Computed values

crystal & space group & theory & remark & density of states within about 0.2 eV of the Fermi level [states/eV per atom] \\
\hline
BaSb2 & P2_1/m & SCAN & doubtful & 0.104 \\